Simulation summary

porous methylated silica glass (SiCOH) containing two CH3 groups per three Si (modeled by Si27C18O45H54), reaction Si-O + H2S → Si-SH + H-O of one molecule with one Si-O bond, selected typical bond: 1.62 Å, target Si coordination: 3 O and 1 C, leaving O coordination: 2 Si, bond angle at that O: 141°, reported for the transition state; r²SCAN+rVV10 (remark: the glass is a bond-switching model); distance between the attacked Si and the leaving O: 1.91 Å; distance between the attacked Si and the S of the molecule: 2.44 Å; r(S_mol···H_transferred): 1.93 Å; d(O_leaving–H_transferred): 1.02 Å
amorphous Hf2Si2O5N2, reaction Si-O + HCl → Si-Cl + H-O of one molecule with one Si-O bond, at one 1.62 Å bond picked as typical, with the attacked Si bonded to 4 O, and the leaving O to 1 Si and 2 Hf at angles of 125° and 126° to the bond, in the product; r²SCAN+rVV10 (remark: a learned potential made the glass; other bonds change too; the molecule falls apart with no barrier; the attacked bond doesn't fully break); distance between the attacked Si and the leaving O: 1.67 Å; distance between the attacked Si and the Cl of the molecule: 2.38 Å; r(Cl_mol···H_transferred): 2.97 Å; d(O_leaving–H_transferred): 0.99 Å
TiSi2O6 with an amorphous structure, reaction Si-O + NH3 → Si-NH2 + H-O of one molecule with one Si-O bond, 1.64 Å Si–O bond, the one site taken for a low TS, attacked Si neighbours 4 O, leaving O neighbours 1 Si and 1 Ti, 140° to the bond, IS with the molecule adjacent; r²SCAN+rVV10 (remark: a learned potential made the glass; other bonds change too); distance between the attacked Si and the leaving O: 1.64 Å; distance between the attacked Si and the N of the molecule: 4.16 Å; r(N_mol···H_transferred): 1.02 Å; d(O_leaving–H_transferred): 4.24 Å